Calculated properties

PBEsol gives tetragonal Ge2Os2Y (I4/mmm, No. 139) a density ρ of 11.69 g cm⁻³, an average nearest-neighbor distance of 2.592 Å, a cell length a of 4.191 Å, a cell parameter along the c axis of 9.940 Å and a ⟨d⟩ from the Y site to its 16 NNs of 3.232 Å.

PBEsol predicts that monoclinic As6BiGa4In4Sb (Pm, No. 6) has a V/N of 27 Å³ per atom.

LDA gives tetragonal Ag5AlZn2 (I4/mmm, No. 139) (with the lattice vectors of MgAg5Zn2) (remark: doubtful: the k-mesh, or the interpolation on it, may be too coarse) a density of states within about 0.2 eV of the Fermi energy of 0.233 states/eV per atom.

PET-OMat-S (machine-learned potential) gives Nb6Cu7 (R-3m) (remark: without LO-TO splitting) an ω_max(Γ) of 299 cm-1.

PET-OMat-S (machine-learned potential) predicts that tetragonal Ge2Pd3PtSi2 (P4mm, No. 99) has an incompressibility of 136 GPa.

MACE-MPA-0 (machine-learned potential) gives tetragonal Al2Co2FeHfIr2 (P-4m2, No. 115) a V/N of 14 Å³ per atom.

PET-OMat-S (machine-learned potential) predicts that orthorhombic Al6CuIr2Pt3 (Cmmm, No. 65) (remark: without LO-TO splitting) has an ω_max(Γ) of 367 cm-1.

HSEsol predicts that trigonal Ag3Au3In5Sn (P3m1, No. 156) (remark: doubtful) has a density of states within about 0.4 eV of the Fermi energy of 0.358 states/eV per atom.

SevenNet-0 (machine-learned potential) gives tetragonal GeInRh2Y (P4/nmm, No. 129) an E_f of -0.8 eV/atom.

HSE06+D3 gives triclinic C10H14O4Pt (P-1, No. 2) (at p = 2 GPa) a maximum distance from Pt to its first-shell neighbors of 1.979 Å and a relative volume change of -10.95 %.

HLE17 gives cubic perovskite F3KYb (Pm-3m, No. 221) (remark: 4f levels left out) a median of the optical transition energies of 18.95 eV.

r²SCAN predicts that hexagonal CdHfO6Sc2 (P-6m2, No. 187) has a density ρ of 5.939 g cm⁻³, an average nearest-neighbor distance of 2.049 Å, a cell length a of 3.505 Å, a cell parameter along the c axis of 12.53 Å and a ⟨d⟩ from the Sc site to its 6 NNs of 2.241 Å.

LDA gives rhombohedral HNbSSe (R3m, No. 160) (-4.5% axial strain along [11-20] at fixed cross-section) (remark: doubtful) an electron band mass of 0.58 mₑ.

rVV10 gives orthorhombic BrCrI2 (Cmcm, No. 63) (remark: not the ground state) a V/N of 33 Å³ per atom.

PET-OMat-S (machine-learned potential) gives inverse perovskite InNTi3 (under biaxial strain of +2% in the (001) plane) a V/N of 15 Å³ per atom.

HSE06 gives tetragonal Ag4Au4Sn (I4/mmm, No. 139) a density of states within about 0.2 eV of the Fermi energy of 0.225 states/eV per atom.

BEEF-vdW predicts that trigonal In3Ni4Sn3 (P3m1, No. 156) (remark: doubtful: it includes the strain energy of another functional's geometry) has an E_f of -0.1 eV/atom.

vdW-DF2 predicts that hexagonal NbO3Sr (P63mc, No. 186) (at p = 15 GPa) (remark: doubtful: the k-mesh, or the interpolation on it, may be too coarse) has a density of states within about 0.2 eV of the Fermi energy of 0.092 states/eV per atom.

HSE06 predicts that orthorhombic Cd2SSe2Zn (Cmc21, No. 36) (uniaxial strain ε = +1.2% along [100]) has a calculated bandgap of 2.0 eV.

WC predicts that Cd2MnPN4 (Fmm2) has a magnetization M of 0.0 μ_B/atom.

PBEsol gives tetragonal Fe6InSn (P4/mmm, No. 123) a magnetization M of 1.6 μ_B/atom.

vdW-DF-C09 gives tetragonal Bi3O2S3 (I4/mmm, No. 139) (at p = 1 GPa) a calculated bandgap of 0.3 eV.

PBEsol+SOC predicts that triclinic C2CuF6O6S2 (P-1, No. 2) has a maximum atom-resolved spin moment of 0.661 μ_B and a magnitude of the largest atomic orbital magnetic moment of 0.088 μ_B.

LDA gives cubic BaLaO6RuSr (F-43m, No. 216) (remark: not the ground state) a V/N of 15 Å³ per atom.

TASK gives CsMg2Ca2As3 (Pmmm) an electron band mass of 0.43 mₑ.

PET-OMat-S (machine-learned potential) gives Sc5Pt4In (P4/mmm) an incompressibility of 110 GPa.

SCAN predicts that monoclinic AsHgSn (C2, No. 5) (remark: doubtful: it includes the strain energy of another functional's geometry) has an E_f of 0.1 eV/atom.

PBEsol gives tetragonal SSe2TeZn4 (I-42m, No. 121) an E_f of -0.6 eV/atom.

vdW-DF-C09 predicts that As8SeS5 (C2/m) (remark: doubtful: it includes the strain energy of another functional's geometry) has an E_f of -0.2 eV/atom.

HSE06 gives cubic Ag3CdIn4La4Mg4 (P-43m, No. 215) a V/N of 25 Å³ per atom.

HSE06 predicts that orthorhombic F5LuSr (Immm, No. 71) has a density ρ of 4.350 g cm⁻³, an average nearest-neighbor distance of 2.167 Å, a cell length a of 4.257 Å, a cell parameter along the b axis of 7.173 Å, a cell parameter along the c axis of 8.940 Å and a ⟨d⟩ from the Lu site to its 6 NNs of 2.137 Å.

mBEEF predicts that rhombohedral AgAl4Cu2 (R-3m, No. 166) (with the lattice vectors of AgCu2Sn4) has a density of states within about 0.2 eV of the Fermi energy of 0.336 states/eV per atom.